Simulation summary

HISS predicts that the (10-10) facet of La3Pt2NiIn3 in P-62m (13.1 Å thick film) has a work function Φ of 2.77 eV.

PET-OMat-S (machine-learned potential) predicts that Ba2PtPd in P21/m (remark: without LO-TO splitting) has a top zone-centre optical mode of 108 cm-1.

HSEsol predicts that the (11-20) facet of AuCoS2 in P63/mmc (5.0 Å thick film) has a calculated E_g^dir of 0.676 eV.

hybrid DFT (HSE06) predicts that the (101) surface of BaBe2N2 in I4/mcm (9.3 Å film) has a CBM depth below vacuum of 1.29 eV.